Relaxed structures from a DFT study of Ta(CH3OH)(CH3O)3(NH2) adsorbed on N-terminated ε-TaN(10-11)

They can include metastable forms and reference structures, such as a clean host or a free molecule. Learned potentials proposed many of the starting structures, and made any amorphous part.

A slab (C4H15N85O4Ta85), relaxed in rev-vdW-DF2 with the first 98 atoms held:
193
Lattice="14.9646 0 0 -5.2147 13.088 0 0 0 27.5" pbc="T T F"
N 11.251 1.442 6
N 1.955 3.312 6
N 7.623 5.182 6
N -1.673 7.051 6
N 3.996 8.921 6
N 9.664 10.791 6
N 0.368 12.661 6
Ta 7.607 0.112 6.553
Ta 13.276 1.981 6.553
Ta 3.98 3.851 6.553
Ta 9.648 5.721 6.553
Ta 0.352 7.59 6.553
Ta 6.02 9.46 6.553
Ta -3.276 11.33 6.553
N 3.023 0.073 6.961
Ta 1.599 1.541 6.961
N 8.692 1.943 6.961
Ta 7.267 3.411 6.961
N -0.604 3.812 6.961
Ta -2.029 5.281 6.961
N 5.064 5.682 6.961
Ta 3.64 7.15 6.961
N 10.732 7.552 6.961
Ta 9.308 9.02 6.961
N 1.436 9.422 6.961
Ta 0.012 10.89 6.961
N 7.105 11.291 6.961
Ta 5.68 12.76 6.961
Ta 4.886 1.101 7.369
Ta 10.555 2.971 7.369
Ta 1.259 4.841 7.369
Ta 6.927 6.711 7.369
Ta -2.369 8.58 7.369
Ta 3.3 10.45 7.369
Ta 8.968 12.32 7.369
N -0.182 1.239 7.922
N 5.487 3.109 7.922
N 11.155 4.979 7.922
N 1.859 6.848 7.922
N 7.527 8.718 7.922
N -1.769 10.588 7.922
N 3.9 12.457 7.922
N 6.716 0.673 8.447
N 12.385 2.542 8.447
N 3.089 4.412 8.447
N 8.757 6.282 8.447
N -0.539 8.151 8.447
N 5.129 10.021 8.447
N -4.167 11.891 8.447
Ta 8.741 1.212 9
Ta -0.555 3.081 9
Ta 5.113 4.951 9
Ta 10.782 6.821 9
Ta 1.486 8.69 9
Ta 7.154 10.56 9
Ta -2.142 12.43 9
Ta 12.029 0.772 9.408
N 4.157 1.173 9.408
Ta 2.733 2.641 9.408
N 9.826 3.043 9.408
Ta 8.401 4.511 9.408
N 0.529 4.912 9.408
Ta -0.895 6.381 9.408
N 6.198 6.782 9.408
Ta 4.773 8.251 9.408
N -3.098 8.652 9.408
Ta 10.442 10.12 9.408
N 2.57 10.521 9.408
Ta 1.146 11.99 9.408
N 8.239 12.391 9.408
Ta 0.352 0.332 9.816
Ta 6.02 2.201 9.816
Ta 11.689 4.071 9.816
Ta 2.393 5.941 9.816
Ta 8.061 7.811 9.816
Ta -1.235 9.68 9.816
Ta 4.433 11.55 9.816
N 10.248 0.469 10.369
N 0.952 2.339 10.369
N 6.62 4.209 10.369
N 12.289 6.078 10.369
N 2.993 7.948 10.369
N 8.661 9.818 10.369
N -0.635 11.688 10.369
N 7.85 1.772 10.894
N -1.446 3.642 10.894
N 4.223 5.512 10.894
N 9.891 7.382 10.894
N 0.595 9.251 10.894
N 6.263 11.121 10.894
N -3.033 12.991 10.894
Ta 4.206 0.442 11.447
Ta 9.875 2.312 11.447
Ta 0.579 4.181 11.447
Ta 6.247 6.051 11.447
Ta -3.049 7.921 11.447
Ta 2.619 9.79 11.447
Ta 8.288 11.66 11.447
Ta 9.548 5.609 11.84
Ta 5.924 9.346 11.849
N -1.969 9.759 11.826
N 14.595 0.396 11.86
Ta 13.179 1.866 11.855
N 5.295 2.263 11.857
Ta 3.886 3.737 11.852
N 10.96 4.139 11.856
N 1.662 6.015 11.861
Ta 0.244 7.483 11.866
N 7.342 7.881 11.859
Ta -3.385 11.219 11.854
N 3.705 11.614 11.857
Ta 2.292 13.083 11.853
Ta 1.487 1.44 12.263
Ta 7.153 3.298 12.265
Ta 12.826 5.173 12.263
Ta 3.527 7.047 12.265
Ta 9.201 8.926 12.283
Ta -0.094 10.77 12.271
Ta 5.569 12.645 12.269
N 11.39 1.57 12.794
N 2.098 3.456 12.793
N 7.769 5.315 12.789
N -1.547 7.18 12.802
N 4.138 9.056 12.788
N 9.798 10.919 12.821
N 0.506 12.792 12.799
N 3.306 0.985 13.319
N 8.972 2.83 13.33
N -0.315 4.7 13.35
N 5.346 6.575 13.338
N 10.997 8.403 13.344
N 7.393 12.172 13.344
N 1.719 10.286 13.357
Ta 5.378 1.607 13.935
Ta 11.04 3.467 13.925
Ta 1.752 5.364 13.939
Ta 7.439 7.222 13.942
Ta -1.915 9.059 13.859
Ta 3.784 10.95 13.931
Ta 9.485 12.812 13.925
Ta -2.296 12.28 14.233
Ta 8.568 1.035 14.268
N 0.77 1.556 14.318
Ta -0.738 2.895 14.269
N 6.432 3.422 14.328
Ta 4.939 4.78 14.271
N 12.112 5.246 14.29
N 2.771 7.209 14.316
Ta 1.228 8.51 14.309
N 8.483 9.052 14.331
Ta 6.965 10.37 14.267
N -0.826 10.89 14.335
N 4.847 12.768 14.323
Ta 10.68 6.653 14.441
Ta 11.959 0.735 14.594
Ta 2.664 2.624 14.59
Ta 8.312 4.481 14.589
Ta -0.984 6.281 14.648
Ta 4.69 8.223 14.59
Ta 1.093 11.965 14.6
Ta 10.478 10.03 14.703
N -4.022 11.938 15.125
N 6.817 0.698 15.161
N 12.474 2.561 15.161
N 3.181 4.455 15.157
N 8.787 6.288 15.166
N 5.213 10.045 15.163
N -0.587 8.246 15.303
H -1.011 10.478 16.191
O 11.051 6.796 16.52
Ta -2.346 8.19 16.603
O 10.798 9.393 16.645
N -1.359 6.258 16.784
O -1.343 10.104 17.059
H -1.901 5.48 17.167
H -0.454 6.288 17.266
H 9.381 5.972 17.41
H -2.732 11.631 17.446
H 9.057 8.58 17.458
C 10.458 6.074 17.603
H 10.902 5.065 17.667
C 9.797 9.366 17.677
H 9.29 10.343 17.705
C -1.863 11.147 17.917
H -1.068 11.882 18.102
H 10.62 6.614 18.544
O -2.361 8.241 18.569
H 10.284 9.169 18.643
H -2.156 10.658 18.852
H -1.962 6.385 19.441
C -2.177 7.437 19.704
H 11.887 7.452 20.345
H -1.332 7.821 20.302

A slab (C4H15N85O4Ta85), relaxed in rev-vdW-DF2 with the first 98 atoms held:
193
Lattice="14.9646 0 0 -5.2147 13.088 0 0 0 27.5" pbc="T T F"
N 11.251 1.442 6
N 1.955 3.312 6
N 7.623 5.182 6
N -1.673 7.051 6
N 3.996 8.921 6
N 9.664 10.791 6
N 0.368 12.661 6
Ta 7.607 0.112 6.553
Ta 13.276 1.981 6.553
Ta 3.98 3.851 6.553
Ta 9.648 5.721 6.553
Ta 0.352 7.59 6.553
Ta 6.02 9.46 6.553
Ta -3.276 11.33 6.553
N 3.023 0.073 6.961
Ta 1.599 1.541 6.961
N 8.692 1.943 6.961
Ta 7.267 3.411 6.961
N -0.604 3.812 6.961
Ta -2.029 5.281 6.961
N 5.064 5.682 6.961
Ta 3.64 7.15 6.961
N 10.732 7.552 6.961
Ta 9.308 9.02 6.961
N 1.436 9.422 6.961
Ta 0.012 10.89 6.961
N 7.105 11.291 6.961
Ta 5.68 12.76 6.961
Ta 4.886 1.101 7.369
Ta 10.555 2.971 7.369
Ta 1.259 4.841 7.369
Ta 6.927 6.711 7.369
Ta -2.369 8.58 7.369
Ta 3.3 10.45 7.369
Ta 8.968 12.32 7.369
N -0.182 1.239 7.922
N 5.487 3.109 7.922
N 11.155 4.979 7.922
N 1.859 6.848 7.922
N 7.527 8.718 7.922
N -1.769 10.588 7.922
N 3.9 12.457 7.922
N 6.716 0.673 8.447
N 12.385 2.542 8.447
N 3.089 4.412 8.447
N 8.757 6.282 8.447
N -0.539 8.151 8.447
N 5.129 10.021 8.447
N -4.167 11.891 8.447
Ta 8.741 1.212 9
Ta -0.555 3.081 9
Ta 5.113 4.951 9
Ta 10.782 6.821 9
Ta 1.486 8.69 9
Ta 7.154 10.56 9
Ta -2.142 12.43 9
Ta 12.029 0.772 9.408
N 4.157 1.173 9.408
Ta 2.733 2.641 9.408
N 9.826 3.043 9.408
Ta 8.401 4.511 9.408
N 0.529 4.912 9.408
Ta -0.895 6.381 9.408
N 6.198 6.782 9.408
Ta 4.773 8.251 9.408
N -3.098 8.652 9.408
Ta 10.442 10.12 9.408
N 2.57 10.521 9.408
Ta 1.146 11.99 9.408
N 8.239 12.391 9.408
Ta 0.352 0.332 9.816
Ta 6.02 2.201 9.816
Ta 11.689 4.071 9.816
Ta 2.393 5.941 9.816
Ta 8.061 7.811 9.816
Ta -1.235 9.68 9.816
Ta 4.433 11.55 9.816
N 10.248 0.469 10.369
N 0.952 2.339 10.369
N 6.62 4.209 10.369
N 12.289 6.078 10.369
N 2.993 7.948 10.369
N 8.661 9.818 10.369
N -0.635 11.688 10.369
N 7.85 1.772 10.894
N -1.446 3.642 10.894
N 4.223 5.512 10.894
N 9.891 7.382 10.894
N 0.595 9.251 10.894
N 6.263 11.121 10.894
N -3.033 12.991 10.894
Ta 4.206 0.442 11.447
Ta 9.875 2.312 11.447
Ta 0.579 4.181 11.447
Ta 6.247 6.051 11.447
Ta -3.049 7.921 11.447
Ta 2.619 9.79 11.447
Ta 8.288 11.66 11.447
Ta 13.175 1.87 11.84
Ta 9.551 5.606 11.849
N 1.659 6.019 11.825
N 14.587 0.399 11.856
N 5.29 2.276 11.861
Ta 3.872 3.744 11.866
N 10.97 4.142 11.859
Ta 0.243 7.479 11.854
N 7.332 7.874 11.857
Ta 5.92 9.343 11.853
N -1.956 9.744 11.86
Ta -3.373 11.214 11.855
N 3.708 11.611 11.857
Ta 2.299 13.086 11.852
Ta 1.489 1.433 12.263
Ta 7.155 3.308 12.265
Ta 12.829 5.187 12.283
Ta 3.533 7.03 12.271
Ta 9.196 8.905 12.269
Ta -0.1 10.789 12.263
Ta 5.567 12.647 12.265
N 11.396 1.576 12.789
N 2.081 3.44 12.802
N 7.766 5.317 12.788
N -1.538 7.18 12.82
N 4.133 9.053 12.799
N 9.803 10.918 12.794
N 0.511 12.805 12.793
N 3.313 0.961 13.35
N 8.974 2.836 13.338
N -0.34 4.663 13.344
N 11.02 8.432 13.344
N 1.719 10.334 13.319
N 7.385 12.179 13.33
N 5.346 6.546 13.357
Ta 5.38 1.625 13.939
Ta 11.067 3.482 13.942
Ta 1.712 5.319 13.859
Ta 7.412 7.211 13.931
Ta -1.852 9.072 13.925
Ta 3.791 10.956 13.935
Ta 9.453 12.815 13.925
Ta 1.331 8.54 14.233
Ta 8.567 1.04 14.271
N 0.775 1.507 14.29
N 6.399 3.469 14.316
Ta 4.856 4.771 14.309
N 12.111 5.312 14.331
Ta 10.593 6.631 14.267
N 2.801 7.151 14.335
N 8.474 9.028 14.323
Ta 6.981 10.384 14.268
N -0.817 10.905 14.318
Ta -2.325 12.243 14.269
N 4.845 12.77 14.328
Ta -0.657 2.913 14.44
Ta 11.94 0.742 14.589
Ta 2.644 2.542 14.648
Ta 8.318 4.484 14.59
Ta 4.72 8.225 14.6
Ta 10.372 10.083 14.594
Ta 1.077 11.972 14.59
Ta -0.859 6.29 14.703
N -0.394 8.198 15.125
N 6.809 0.716 15.157
N 12.415 2.548 15.166
N 8.84 6.305 15.163
N 5.23 10.046 15.161
N -4.078 11.909 15.161
N 3.041 4.507 15.303
H 2.614 6.739 16.193
O -0.283 3.051 16.519
Ta 1.281 4.449 16.602
O -0.544 5.646 16.643
N 2.271 2.519 16.784
O 2.281 6.365 17.06
H 1.732 1.74 17.17
H 3.179 2.552 17.263
H 13.019 2.224 17.421
H 12.683 4.804 17.432
H 0.893 7.893 17.442
H -0.43 1.296 17.631
C -0.865 2.311 17.597
C -1.553 5.596 17.667
H -2.07 6.567 17.701
C 1.758 7.406 17.918
H 2.555 8.138 18.109
H -0.681 2.83 18.546
O 1.262 4.501 18.568
H -1.071 5.394 18.634
H 1.459 6.915 18.849
H 1.687 2.654 19.45
C 1.461 3.706 19.707
H 2.305 4.103 20.298
H 0.563 3.715 20.352

A slab (C4H15N85O4Ta85), relaxed in rev-vdW-DF2 with the first 98 atoms held:
193
Lattice="14.9646 0 0 -5.2147 13.088 0 0 0 27.5" pbc="T T F"
N 11.251 1.442 6
N 1.955 3.312 6
N 7.623 5.182 6
N -1.673 7.051 6
N 3.996 8.921 6
N 9.664 10.791 6
N 0.368 12.661 6
Ta 7.607 0.112 6.553
Ta 13.276 1.981 6.553
Ta 3.98 3.851 6.553
Ta 9.648 5.721 6.553
Ta 0.352 7.59 6.553
Ta 6.02 9.46 6.553
Ta -3.276 11.33 6.553
N 3.023 0.073 6.961
Ta 1.599 1.541 6.961
N 8.692 1.943 6.961
Ta 7.267 3.411 6.961
N -0.604 3.812 6.961
Ta -2.029 5.281 6.961
N 5.064 5.682 6.961
Ta 3.64 7.15 6.961
N 10.732 7.552 6.961
Ta 9.308 9.02 6.961
N 1.436 9.422 6.961
Ta 0.012 10.89 6.961
N 7.105 11.291 6.961
Ta 5.68 12.76 6.961
Ta 4.886 1.101 7.369
Ta 10.555 2.971 7.369
Ta 1.259 4.841 7.369
Ta 6.927 6.711 7.369
Ta -2.369 8.58 7.369
Ta 3.3 10.45 7.369
Ta 8.968 12.32 7.369
N -0.182 1.239 7.922
N 5.487 3.109 7.922
N 11.155 4.979 7.922
N 1.859 6.848 7.922
N 7.527 8.718 7.922
N -1.769 10.588 7.922
N 3.9 12.457 7.922
N 6.716 0.673 8.447
N 12.385 2.542 8.447
N 3.089 4.412 8.447
N 8.757 6.282 8.447
N -0.539 8.151 8.447
N 5.129 10.021 8.447
N -4.167 11.891 8.447
Ta 8.741 1.212 9
Ta -0.555 3.081 9
Ta 5.113 4.951 9
Ta 10.782 6.821 9
Ta 1.486 8.69 9
Ta 7.154 10.56 9
Ta -2.142 12.43 9
Ta 12.029 0.772 9.408
N 4.157 1.173 9.408
Ta 2.733 2.641 9.408
N 9.826 3.043 9.408
Ta 8.401 4.511 9.408
N 0.529 4.912 9.408
Ta -0.895 6.381 9.408
N 6.198 6.782 9.408
Ta 4.773 8.251 9.408
N -3.098 8.652 9.408
Ta 10.442 10.12 9.408
N 2.57 10.521 9.408
Ta 1.146 11.99 9.408
N 8.239 12.391 9.408
Ta 0.352 0.332 9.816
Ta 6.02 2.201 9.816
Ta 11.689 4.071 9.816
Ta 2.393 5.941 9.816
Ta 8.061 7.811 9.816
Ta -1.235 9.68 9.816
Ta 4.433 11.55 9.816
N 10.248 0.469 10.369
N 0.952 2.339 10.369
N 6.62 4.209 10.369
N 12.289 6.078 10.369
N 2.993 7.948 10.369
N 8.661 9.818 10.369
N -0.635 11.688 10.369
N 7.85 1.772 10.894
N -1.446 3.642 10.894
N 4.223 5.512 10.894
N 9.891 7.382 10.894
N 0.595 9.251 10.894
N 6.263 11.121 10.894
N -3.033 12.991 10.894
Ta 4.206 0.442 11.447
Ta 9.875 2.312 11.447
Ta 0.579 4.181 11.447
Ta 6.247 6.051 11.447
Ta -3.049 7.921 11.447
Ta 2.619 9.79 11.447
Ta 8.288 11.66 11.447
Ta 3.879 3.739 11.839
Ta 0.256 7.476 11.849
N 7.327 7.89 11.823
N 14.591 0.393 11.858
Ta 13.181 1.868 11.853
N 5.292 2.269 11.856
N 10.958 4.144 11.86
Ta 9.542 5.613 11.863
N 1.674 6.011 11.858
Ta 5.911 9.35 11.853
N -1.963 9.744 11.858
Ta -3.376 11.213 11.853
N 3.712 11.613 11.86
Ta 2.296 13.084 11.854
Ta 1.485 1.428 12.265
Ta 7.159 3.303 12.266
Ta 12.824 5.176 12.265
Ta 3.534 7.058 12.284
Ta 9.201 8.901 12.27
Ta -0.099 10.775 12.268
Ta 5.568 12.658 12.263
N 11.393 1.586 12.794
N 2.1 3.444 12.788
N 7.757 5.305 12.804
N -1.53 7.185 12.789
N 4.127 9.051 12.816
N 9.802 10.923 12.798
N 0.508 12.788 12.793
N 3.303 0.96 13.329
N -0.322 4.705 13.338
N 5.329 6.538 13.345
N 1.723 10.3 13.344
N 7.387 12.2 13.322
N 8.98 2.836 13.355
N 11.015 8.42 13.351
Ta 5.37 1.596 13.925
Ta 11.049 3.491 13.939
Ta 1.771 5.349 13.94
Ta 7.385 7.19 13.857
Ta -1.884 9.079 13.931
Ta 3.817 10.94 13.925
Ta 9.459 12.826 13.935
Ta 6.998 10.408 14.239
Ta 8.559 1.027 14.266
N 0.762 1.553 14.327
Ta -0.73 2.91 14.27
N 6.441 3.381 14.298
N 12.071 5.331 14.318
Ta 10.536 6.641 14.299
N 2.815 7.179 14.333
Ta 1.296 8.5 14.269
N 8.473 9.021 14.341
N -0.821 10.898 14.322
Ta -2.313 12.254 14.268
N 4.851 12.773 14.318
Ta 5.01 4.788 14.429
Ta 11.958 0.752 14.592
Ta 2.646 2.611 14.592
Ta -0.979 6.352 14.591
Ta 10.392 10.097 14.597
Ta 1.076 11.953 14.594
Ta 8.302 4.421 14.663
Ta 4.791 8.151 14.706
N 5.275 10.061 15.123
N 6.806 0.69 15.157
N 12.477 2.582 15.156
N 3.117 4.415 15.16
N -0.456 8.174 15.164
N -4.064 11.917 15.161
N 8.721 6.381 15.275
H 8.241 8.622 16.117
O 5.335 5.063 16.508
Ta 6.977 6.362 16.603
O 7.917 4.476 16.718
N 5.137 7.661 16.794
O 7.952 8.32 17.036
H 6.651 2.859 17.12
H 4.406 7.196 17.341
H 5.337 8.553 17.262
H 4.261 3.618 17.537
H 8.362 2.677 17.611
C 7.518 3.38 17.553
C 4.496 4.689 17.613
H 3.545 5.244 17.574
H 9.92 7.828 17.58
C 9.087 8.459 17.927
H 9.39 9.517 17.94
H 5.036 4.888 18.547
H 7.279 3.772 18.552
O 6.956 6.289 18.572
H 8.772 8.151 18.927
H 6.49 8.161 19.386
C 6.467 7.08 19.625
H 5.421 6.813 19.866
H 7.073 6.912 20.532

A slab (C4H15N85O4Ta85), relaxed in rev-vdW-DF2 with the first 98 atoms held:
193
Lattice="14.9646 0 0 -5.2147 13.088 0 0 0 27.5" pbc="T T F"
N 11.251 1.442 6
N 1.955 3.312 6
N 7.623 5.182 6
N -1.673 7.051 6
N 3.996 8.921 6
N 9.664 10.791 6
N 0.368 12.661 6
Ta 7.607 0.112 6.553
Ta 13.276 1.981 6.553
Ta 3.98 3.851 6.553
Ta 9.648 5.721 6.553
Ta 0.352 7.59 6.553
Ta 6.02 9.46 6.553
Ta -3.276 11.33 6.553
N 3.023 0.073 6.961
Ta 1.599 1.541 6.961
N 8.692 1.943 6.961
Ta 7.267 3.411 6.961
N -0.604 3.812 6.961
Ta -2.029 5.281 6.961
N 5.064 5.682 6.961
Ta 3.64 7.15 6.961
N 10.732 7.552 6.961
Ta 9.308 9.02 6.961
N 1.436 9.422 6.961
Ta 0.012 10.89 6.961
N 7.105 11.291 6.961
Ta 5.68 12.76 6.961
Ta 4.886 1.101 7.369
Ta 10.555 2.971 7.369
Ta 1.259 4.841 7.369
Ta 6.927 6.711 7.369
Ta -2.369 8.58 7.369
Ta 3.3 10.45 7.369
Ta 8.968 12.32 7.369
N -0.182 1.239 7.922
N 5.487 3.109 7.922
N 11.155 4.979 7.922
N 1.859 6.848 7.922
N 7.527 8.718 7.922
N -1.769 10.588 7.922
N 3.9 12.457 7.922
N 6.716 0.673 8.447
N 12.385 2.542 8.447
N 3.089 4.412 8.447
N 8.757 6.282 8.447
N -0.539 8.151 8.447
N 5.129 10.021 8.447
N -4.167 11.891 8.447
Ta 8.741 1.212 9
Ta -0.555 3.081 9
Ta 5.113 4.951 9
Ta 10.782 6.821 9
Ta 1.486 8.69 9
Ta 7.154 10.56 9
Ta -2.142 12.43 9
Ta 12.029 0.772 9.408
N 4.157 1.173 9.408
Ta 2.733 2.641 9.408
N 9.826 3.043 9.408
Ta 8.401 4.511 9.408
N 0.529 4.912 9.408
Ta -0.895 6.381 9.408
N 6.198 6.782 9.408
Ta 4.773 8.251 9.408
N -3.098 8.652 9.408
Ta 10.442 10.12 9.408
N 2.57 10.521 9.408
Ta 1.146 11.99 9.408
N 8.239 12.391 9.408
Ta 0.352 0.332 9.816
Ta 6.02 2.201 9.816
Ta 11.689 4.071 9.816
Ta 2.393 5.941 9.816
Ta 8.061 7.811 9.816
Ta -1.235 9.68 9.816
Ta 4.433 11.55 9.816
N 10.248 0.469 10.369
N 0.952 2.339 10.369
N 6.62 4.209 10.369
N 12.289 6.078 10.369
N 2.993 7.948 10.369
N 8.661 9.818 10.369
N -0.635 11.688 10.369
N 7.85 1.772 10.894
N -1.446 3.642 10.894
N 4.223 5.512 10.894
N 9.891 7.382 10.894
N 0.595 9.251 10.894
N 6.263 11.121 10.894
N -3.033 12.991 10.894
Ta 4.206 0.442 11.447
Ta 9.875 2.312 11.447
Ta 0.579 4.181 11.447
Ta 6.247 6.051 11.447
Ta -3.049 7.921 11.447
Ta 2.619 9.79 11.447
Ta 8.288 11.66 11.447
Ta 3.879 3.738 11.839
Ta 0.255 7.476 11.85
N 7.324 7.89 11.824
N 14.591 0.392 11.858
Ta 13.181 1.867 11.853
N 5.292 2.27 11.857
N 10.959 4.144 11.86
Ta 9.543 5.614 11.865
N 1.675 6.012 11.858
Ta 5.91 9.35 11.851
N -1.963 9.743 11.859
Ta -3.374 11.213 11.852
N 3.712 11.614 11.86
Ta 2.295 13.084 11.854
Ta 1.484 1.427 12.265
Ta 7.159 3.305 12.268
Ta 12.824 5.174 12.264
Ta 3.536 7.056 12.286
Ta 9.201 8.903 12.254
Ta -0.101 10.774 12.27
Ta 5.568 12.657 12.264
N 11.394 1.585 12.793
N 2.099 3.442 12.786
N 7.76 5.311 12.812
N -1.53 7.185 12.788
N 4.126 9.051 12.814
N 9.806 10.923 12.794
N 0.507 12.787 12.793
N 3.301 0.954 13.331
N -0.322 4.703 13.338
N 11.014 8.422 13.347
N 1.722 10.301 13.344
N 7.386 12.194 13.324
N 8.979 2.837 13.356
N 5.334 6.539 13.36
Ta 5.367 1.596 13.924
Ta 11.049 3.488 13.938
Ta 1.767 5.347 13.936
Ta 7.397 7.197 13.875
Ta -1.887 9.076 13.932
Ta 3.817 10.94 13.927
Ta 9.457 12.821 13.939
Ta 7.007 10.395 14.24
Ta 8.557 1.029 14.267
N 0.761 1.55 14.327
Ta -0.732 2.907 14.271
N 6.44 3.384 14.3
N 12.074 5.324 14.316
Ta 10.547 6.644 14.294
N 2.813 7.177 14.332
Ta 1.296 8.502 14.271
N 8.475 9.017 14.271
N -0.827 10.898 14.324
Ta -2.326 12.247 14.272
N 4.849 12.776 14.319
Ta 5.005 4.783 14.431
Ta 11.958 0.75 14.591
Ta 2.644 2.606 14.589
Ta -0.981 6.352 14.591
Ta 10.351 10.077 14.6
Ta 1.073 11.953 14.594
Ta 8.306 4.428 14.668
Ta 4.776 8.163 14.706
N 5.277 10.063 15.127
N 6.802 0.691 15.158
N 12.476 2.58 15.157
N 3.111 4.412 15.153
N -0.456 8.174 15.164
N -4.079 11.903 15.158
N 8.742 6.386 15.27
O 5.312 5.077 16.509
Ta 6.991 6.375 16.566
O 7.898 4.478 16.743
H 9.751 8.41 16.727
N 5.169 7.67 16.793
H 6.64 2.807 16.891
H 5.368 8.564 17.258
H 8.596 9.699 17.267
H 3.427 5.171 17.401
H 4.456 7.195 17.354
C 7.422 3.328 17.461
C 9.007 8.702 17.506
H 8.273 2.645 17.605
H 4.297 3.633 17.602
C 4.418 4.727 17.58
O 7.975 7.748 17.585
H 7.025 3.637 18.437
H 4.833 5.079 18.531
H 9.537 8.759 18.471
H 7.102 7.196 18.96
O 6.528 6.398 19.105
H 8.148 5.275 19.851
C 7.137 5.605 20.138
H 6.501 4.726 20.303
H 7.188 6.181 21.074
